First-principles data

compound; case; functional; remark; activation energy from the adsorbed reactant [eV]
MoOCl4* → MoOCl3* + Cl* on Si-terminated tetragonal MoSi2(112) with 6.5 Cl/nm² preadsorbed; 1.24 nm² cell; RPBE//rev-vdW-DF2; "the surface itself rearranges; the layer rearranges into a higher form than its reference, and a lower one may exist; an adsorbed state may be short-lived; the saddle has no imaginary mode on a rigid slab; may include a further rebuilding of the surface; the reactant is unbound in this method, so this means little"; 2.28